crystal, space group, system, theory, remark, result
amorphous ternary oxide containing indium and gallium in a mole ratio of 2 to 1, -, "O atom (bonded to 2 In and 1 Ga at 1.84 to 2.08 Å), no defects, quench #6", r2SCAN meta-GGA, such values missed their lab check; a learned potential made the glass, ¹⁷O quadrupolar coupling constant C_Q 5.19 MHz; EFG tensor asymmetry 0.64
α-Al2O3, R-3c, "Ni on Al's site, charge -1, spin 1, about C3 symmetry, nucleus: Al with 6 O at 1.89 to 1.94 Å, 2.62 Å from the atom with the most spin", DD-PBE0 on HSE06 geometries, -, e²qQ/h of ²⁷Al 1.36 MHz; Voronoi atomic spin population ρ -0.002 electrons
monoclinic HfO2, P21/c, "vacancy of O next to interstitial H, on the O site with 4 Hf neighbours at a mean 2.20 Å, net spin 1 μB at charge 0 and 0 μB at charge -1, in a metastable form at charge 0", HSE06 hybrid DFT, one charge is never the lowest (negative U); one vibration describes it poorly; such values missed their lab check, "Huang–Rhys S of the final charge state 0 after a vertical transition at the geometry of charge state -1 32; effective phonon energy ħΩ in charge state 0, along the 0/-1 configuration coordinate 48 meV; Huang–Rhys S of the final charge state -1 after a vertical transition at the geometry of charge state 0 25; effective phonon energy ħΩ in charge state -1, along the 0/-1 configuration coordinate 42 meV"
the gas-phase silylation Mo(CH2CHCH2)Cp(CO)2 + SiHCl3 → Mo(SiCl3)Cp(CO)2 + CH3CHCH2, -, -, r²SCAN-D4//ωB97X-D3(BJ), not checked against measurements; an atom bridges the metal and another atom in the product, molar reaction enthalpy ΔrH at T = 298 K 37.9 kJ/mol
electron-induced ion-pair dissociation of gaseous BCl₂(NC₄H₈) into the BCl₂⁻ anion and a rearranged NC₄H₈⁺ cation, -, ligand: pyrrolidino, B2GP-PLYP-D3(BJ)//ωB97X-D3(BJ), not checked against measurements, 0 K thermochemical limit for the reaction 9.35 eV
bare Ta(110), -, "ordered monolayer of the phosphonic acid C10H6F17O3P (R-PO(OH)2 → RPO3* + H2, R = 1H,1H,2H,2H-perfluorodecyl), 3.26 molecules per nm², 1 per cell", rev-vdW-DF2, this kind of calculation missed its lab check; such changes were mostly too negative, change in work function after coating (Δφ) -0.88 eV
perovskite (SrTiO₃)_8 containing 4 Sr-site Bi and 4 Ti-site Sc, -, "one SQS supercell, zero stress, Cc symmetry, apc ≤ bpc ≤ cpc", DFT (PBEsol), not checked against measurements; omits the quantum motion that keeps real SrTiO3 non-polar; includes local shifts around the defects, mean Ti polar displacement along the a axis 0.025 Å; average Ti polar off-centering along b 0.154 Å; average Ti polar off-centering along c 0.154 Å
gaseous W(O)Me2, -, name: dimethyloxotungsten, G0W0@ωB97X-D3(BJ)//ωB97X-D3(BJ), not checked against measurements; a ground state's spin is unsure, "binding energy of occupied level 13, counted from the highest, with levels of like energy grouped 27.9 eV"
amorphous Ga-Zn oxide (Ga:Zn = 5:1), -, "O atom (bonded to 3 Ga and 1 Zn at 1.88 to 2.16 Å), defect-free, quenched sample 4", HSE06 on r²SCAN geometries, such values missed their lab check; a learned potential made the glass, ¹⁷O quadrupolar coupling constant C_Q 2.45 MHz
4H-silicon carbide, "P6₃mc, hexagonal", "P_Si-V_Si pair, h and k Si sites, moment 3 μB for q = 0 and 2 μB for q = -1, metastable structure for q = 0", HSE06 hybrid DFT, -, ε(−/0) − Ev 1.69 eV; Ec − ε(−/0) 1.45 eV
zinc telluride, -, point defect Rh_Zn, HSE06 hybrid DFT, -, Rh–Te nearest-neighbour bond length for charge +1 2.57 Å; off-centre displacement of the Rh atom at charge +1 0.04 Å; Rh–Te nearest-neighbour bond length for charge 0 2.61 Å; off-centre displacement of the Rh atom at charge 0 0.06 Å; Rh–Te nearest-neighbour bond length for charge -1 2.59 Å; off-centre displacement of the Rh atom at charge -1 0.25 Å
bare RuAl(110) surface, -, "C atom (in C2H5N; bonded to 3 H and N) of reacted Ta(NMe2)5 (split into C8H24N4Ta (on Al and Ru), C2H5N (on Al and Ru) and H (on Ru)), adsorbed at a surface density of 1.00 × 10¹⁴ per cm²", RPBE ΔSCF on r²SCAN+rVV10 geometries, not checked against measurements; other products may be lower, "C 1s binding energy plus the adsorbate-free surface's work function, minus the 1s binding energy of C bonded to 3 H and N in gas-phase Ta(NMe2)5 -0.29 eV"
"thermal ALD of TiSi on TiSi(210) with Si termination (lattice axes b < c < a), Ti(N(CH₃)₂)4 then SiCl₄ then H₂", -, "doses: 10 Pa for 2 s then 100 Pa for 10 s then 100 Pa for 10 s, with 5 s purges", a mean-field microkinetic model on rev-vdW-DF2 (worse than guessing on published processes), "this model missed its lab check; growth from the precursor alone may be false; the model has no sink for the precursor's carbon, so any that stays limits growth; no sign that the precursor is stable; whether it grows is reversed if a metal atom can join or leave the film with one halogen; saturation is unsure, as dense layers rebuild the surface; rests on which adsorbates are assumed to crowd each other; the precursor may go on decomposing, so the real window may end far lower; the film may be impure; a dose's limit may be the assumed depth at some temperatures; near this end, the deposit may be partly another silicide or the metal; near this end, growth that counts as self-limited may still rise with the dose", upper temperature limit of the ALD window (scanned from 50 to 400 °C) 400 °C
sulfur outdiffusion at the palladium (111) surface, -, "initial state: most stable subsurface site down to 2.15 Å, final state: most stable surface site, 1.7 S atoms nm⁻²", r²SCAN+rVV10 on rescaled rev-vdW-DF2 geometries, not checked against measurements; a host atom moved far off its site, zero-point-exclusive overall barrier height 0.43 eV
one NO molecule on free-standing graphene with a six-atom hole (one ring) whose 6 rim atoms each carry one H, -, at the transition state for passing through, r²SCAN+rVV10, -, "largest harmonic wavenumber from the guest-only partial Hessian (sheet frozen) 1569 cm⁻¹; frozen-sheet ν̃_harm of the 2nd highest guest mode 279 cm⁻¹; ω_harm of the guest (3rd highest mode, frozen sheet) 256 cm⁻¹; harmonic vibrational wavenumber ν̃ of the guest, 4th highest mode, host atoms frozen 227 cm⁻¹; harmonic vibrational wavenumber ν̃ of the guest, 5th highest mode, host atoms frozen 168 cm⁻¹; imaginary frequency νi of the reaction-coordinate mode (fixed membrane) 105 cm⁻¹"
the reaction Co(Me-amd)2(g) + 1/2 CH3OH(g) → Co(s) + 4 HCN(g) + 1/2 CO(g) + 4 CH4(g), -, "Me-amd: N,N'-dimethylacetamidinate", rev-vdW-DF2, "this method missed its lab check, putting depositions too far uphill", "electronic energy of reaction 2.99 eV; ΔG_rxn (200 °C, each gas at 1 bar) -2.39 eV; ΔG_rxn (300 °C, each gas at 1 bar) -3.38 eV; ΔG_rxn (400 °C, each gas at 1 bar) -4.35 eV"